First-principles data

Compound; Symmetry; Case; Functional; Remark; Result
monoclinic Ba₂BiSbO₆(010) slab; -; t_film = 12.0 Å; HSE06; -; "nearest-neighbor distance averaged over all atoms 2.136 angstrom; vertical distance between the film's topmost and bottommost nuclei 11.12 angstrom; minimum interatomic distance 1.899 angstrom"
MgZn6Ga2; Immm; neutral Ga interstitial, 27-atom cell; BEEF-vdW; -; DOS near E_F (about ±0.4 eV) 0.297 states/eV per atom
Y₂S₂Se; Immm, no. 71; arsenic on the sulfur site, site fraction 1/14; HISS; -; "calculated energy gap between occupied and unoccupied states 1.374 eV; total spin moment m_s of the cell 1 μB; max. atomic spin moment m_s 0.525 μB"
Ag₂CuInSe₄(100) slab; I4̄2m, no. 121; t_film = 3.6 Å; HSE06; doubtful: this k-mesh is coarse for a metal; ionization potential 6.25 eV
Hf₅Zr₂C₇; I4/mmm, no. 139; -; r2SCAN; -; formation energy per atom -1.12 eV atom⁻¹
NiCu₅Al₄; Cm, no. 8; -; PBEsol; -; calculated energy gap 0.00 eV
Ru₅Ni₂Pt; Cm, no. 8; -; MACE-MPA-0 (machine-learned potential); -; "shear modulus (VRH average) 136.4 GPa; VRH Young's modulus 351.5 GPa; ω_max(Γ) of the simulation cell 188.9 1/cm; ΔH_mix relative to Ru₅Pt₃ (C2/m) and Ru₅Ni₃ (C2/m) -4.958 meV per atom; Hill-averaged Poisson ratio 0.288; longitudinal sound velocity v_l (polycrystalline) 6.028 km s⁻¹"
Zr₃CoNi₂Al₃; -; (10-10) film, about 12 Å thick, orientation given in the ordered crystal's axes, with platinum in place of the outermost nickel; HSE06; -; vacuum work function 3.87 eV
Mg₂BeCdS₄; R3m, no. 160; manganese on the cadmium site (site 1 of 2), site fraction 1/6; r2SCAN+rVV10; -; "total spin moment m_s of the cell 5 μB; max. atomic spin moment m_s 4.290 μB"
Ni₉In₂Sn; P4/mmm, no. 123; -; PBEsol; -; "DOS spin polarization near E_F -19.49 %; max. atomic spin moment m_s 0.222 μB"
LaO₂(010) slab; P1̄, no. 2; t_film = 12.7 Å; HSE06; -; vacuum work function 4.18 eV
MgRhCo₂C; P4/mmm, no. 123; neutral carbon-on-cobalt antisite, 30 atoms per supercell; HISS; doubtful: the run may have ended in a false, metastable or unconverged electronic or spin state; "DOS near E_F (about ±0.4 eV) 0.188 states/eV per atom; DOS spin polarization near E_F 8.60 %; total spin moment m_s of the cell 17.45 μB; max. atomic spin moment m_s 1.817 μB"
BAl₄PSb₂As₂; Pm, no. 6; -; LAK; doubtful: it includes the strain energy of another functional's geometry; ΔH_mix relative to BAl₄PSb₄ (R3m) and BAl₄PAs₄ (R3m) 30.21 meV per atom
LaScAl₄; Pmma, no. 51; silicon on the aluminum site (site 1 of 3), site fraction 1/16; LDA; -; DOS near E_F (about ±0.4 eV) 0.533 states/eV per atom
ScNiGa₂(010) slab; Cmcm, no. 63; t_film = 18.9 Å; HSE06; -; calculated energy gap 0.00 eV
Y₆GaAs₂; -; (10-10) film, film thickness ~14 Å, plane indexed on the ordered lattice; r2SCAN; -; DOS near E_F (about ±0.2 eV) 1.092 states/eV per atom